Computed values

| Crystal | Symmetry | Method | Result |
|---|---|---|---|
| NiPtAg$_{12}$ | P$\bar{1}$, #2 | PBEsol | density of states N(E) averaged over approximately E$_F$ ± 0.4 eV 0.440 states/eV per atom |
| LaAu$_4$Ga$_3$ | P4/mmm, #123 | HSE06 | bulk modulus B 96 GPa |